monoclinic Mg2SiSnSr2 (P21/m) | HSE06 hybrid DFT | theoretical energy band gap 0.00 eV
hexagonal Al3Ga2Hg3Pd (P-62m), in the Mg3PdGa2Al3 lattice | DFT-LDA | theoretical energy band gap 0.00 eV
tetragonal BaCsFTe (P4/nmm) | RS-DDH | theoretical energy band gap 2.51 eV
cubic lead metasilicate (PbSiO3) (Pm-3m) | MS2 | theoretical energy band gap 1.70 eV
monoclinic C16H8Br8GaS4Se8 (C2/c), uniaxial strain ε = -0.5% along [001] | HSE06+D3(BJ) | theoretical energy band gap 0.00 eV
Co3Si (P63/mmc), +3% uniaxial strain along [0001] | HSE06 hybrid DFT | theoretical energy band gap 0.00 eV [experiment: unstrained Co3Si (phase not stated): band gap 0 eV (metallic, no gap)]
trigonal CdSSn (P3m1), (0001) biaxial strain, ε = +1.2% | HSE06 hybrid DFT | theoretical energy band gap 0.00 eV
monoclinic Se5Sn6 (C2/m), in the Pb6Se5 lattice | HSE06 hybrid DFT | theoretical energy band gap 0.00 eV